crystal; space group; case; theory; remark; result
10^18.82 cm⁻³ Zn-doped GaSb from growth at 400 °C and anion share 1; -; -; VASP (PBEsol with hybrid band edges); in holes, at the solubility limit; log10 doping limit (cm⁻³) 20.21
Ag2ZnSiO4; I-4; -; r²SCAN+rVV10; -; E_form -1.63 eV/atom
HfO2: polar orthorhombic HfO2 with 1 O, 1 Zr and 1 H added, and 1 Hf removed, in charge state −2, structure 8f6918; -; -; our DFT code (PBEsol); -; relative energy (starting structure = 0) 0.13 eV
Ag5Au3Sn4O12; P-62m; wavelength: 633, thickness: 10; r²SCAN; -; "red–green coordinate a* 0.00; b* -2; C* value in CIELAB colour space 2; solar absorptance of a flat surface 81 %; daylight transmittance at a film thickness of 10 nm 80 %; hyperbolic bandwidth 0.00 eV"
Li4TeI2; P-3m1; -; r²SCAN+rVV10; -; "density 3.48 g/cc; E_hull (compound itself excluded from the hull) 18 meV atom⁻¹; crystal binding energy relative to isolated atoms 2.97 eV/atom"
antifluorite rubidium oxide (331); Fm-3m; -; r²SCAN+rVV10; -; surface formation energy 0.34 J m⁻²
NaSrPd4; Cmmm; -; r²SCAN; -; calculated bandgap 0.00 eV
CaRh2P2; I4/mmm; -; r²SCAN; -; magnetization M 0.00 μB per atom
LuOs2Si2; I4/mmm; -; r²SCAN+rVV10; -; magnetization M 0.00 μB per atom
MgMnAu5Zn3; R3m; -; r²SCAN; -; calculated bandgap 0.00 eV
cubic GaN, doped with 10^15.2 cm⁻³ Mg, grown at 1400 °C with anion share 1 and 10^0 bar of hydrogen, annealed at 900 °C; -; -; VASP (PBEsol with hybrid band edges); hydrogen from H2 or its compound with the anion, whichever gives it the lower chemical potential; thermal ionisation energy of the acceptor 0.127 eV
TiN-gated stack (high-k: 1.8 nm HfO2, IL: 0.5 nm SiO2) with 3 N in the O plane; -; -; our DFT code (PBE); -; "V_T -0.00207 V; sheet carrier concentration in the channel 13.5 10¹²/cm²; effective work function 4.19 eV; W_sep 6.93 J m⁻²"
CoSn-type PtTl; -; -; r²SCAN; -; E_form -0.17 eV/atom
ScPtZn (210); Pnma; -; PET-MAD; -; E_ads(CH4, molecular) (MLIP energies and geometries) -0.40 eV
Ho3Ir; Pnma; -; r²SCAN; -; "density 10.98 g/cc; DOS(E_F) 0.85 per eV per atom"
Be2SiO4; P21/c; -; r²SCAN; -; high-frequency dielectric constant ε_∞ (r2SCAN) 2.75